Simulation summary

We ran DFT-HSE06 on magnesium-site gold (AuMg) in α-Mg₂C₃ (1 in every 12 substituted) and found that its theoretical widest DOS gap near the Fermi level E_F is 1.313 eV, its theoretical E_gap (HOMO-LUMO) is 0.294 eV, its net spin magnetisation per cell is 1 Bohr magnetons and its largest atomic spin magnetic moment is 0.126 Bohr magnetons. We ran DFT-HSE06 on Bi substituting for Ti (next to 2 C and 4 N) in TiHfCN [Pmm2] (1 in 8) and found that its density of states within about 0.4 eV of the Fermi energy is 0.176 states/eV per atom. We ran DFT-PBEsol on a (100)-oriented surface of Ta₃WMo₂ [#65] (4.6 Å thick film) and found that its density of states within about 0.2 eV of the Fermi energy is 1.297 states/eV per atom. When Mg₄RhAg₃ [#123] is calculated with r²SCAN+rVV10, the density of states within about 0.4 eV of the Fermi energy is 0.281 states/eV per atom. We ran MS-PBEl on a neutral tellurium-on-scandium antisite defect (TeSc) (site 1 of 2) in Sc₄C₂SbTe [#187] (supercell of 32 atoms) and found that its density of states within about 0.4 eV of the Fermi energy is 0.346 states/eV per atom. When tin-site indium (InSn) in CaLa₂CSn [#10] (1 in every 6 substituted) is calculated with DFT-r2SCAN, the density of states within about 0.4 eV of the Fermi energy is 0.443 states/eV per atom. We ran DFT-HSE06 on a (100) film of Y4ScSb5 (about 14 Å thick ({310} on the underlying cubic axes), with Lu for the outermost Y) and found that its workfunction is 4.29 eV. When zinc-site copper (CuZn) in Zn₂SiO₅ [#8] (1 in every 8 substituted) is calculated with DFT-HSE06, the theoretical widest DOS gap near the Fermi level E_F is 2.722 eV, the theoretical E_gap (HOMO-LUMO) is 2.722 eV, the net spin magnetisation per cell is 1 Bohr magnetons and the largest atomic spin magnetic moment is 0.777 Bohr magnetons. We ran optB86b-vdW on MgPb₆S₇ [#12] and found that its conduction-band effective mass is 0.21 mₑ. When a (100)-oriented surface of Pt₅Cu [#12] (17.4 Å thick film) is calculated with MEAM (force field), the E_surf is 2.17 J/m2. We ran PBEsol+DMFT on nickel-site iron (FeNi) in ScNi₄Cd [#216] (1 in every 16 substituted) and found that its largest long-lived d-shell local moment in the paramagnetic state is 2.184 Bohr magnetons and its largest instantaneous d-electron local moment is 2.513 Bohr magnetons. When a neutral Cu-on-Al antisite (next to 6 Al, 3 Co and 3 Cu) in CoCuAl4 [P3m1] (24-atom cell, from the pure elements) is calculated with PET-OMat-S (machine-learned potential), the ΔE_f is 0.55 eV.